orthorhombic MnPt4CoNi3 (Imm2); r²SCAN; net magnetic moment μ: 1.00 μ_B/atom
(001)-oriented tetragonal YGe surface (I41/amd), 5.3 Å film; r²SCAN; average nearest-neighbor distance ⟨dNN⟩: 2.931 angstrom; height difference between the highest and lowest nuclei in the film: 2.790 angstrom; shortest interatomic distance d_min: 2.931 angstrom
Ca2Pd2TeSeO12 (C2); PBEsol (remark: doubtful); orientationally averaged effective hole mass (harmonic average): 6.089 m_0
monoclinic H2Ti6O13 (C2/m), neutral missing Ti atom (v_Ti) (site 3 of 3), 42-atom cell; LDA; net spin magnetisation per cell: 0.001 Bohr magnetons; largest atomic spin magnetic moment: 0.001 Bohr magnetons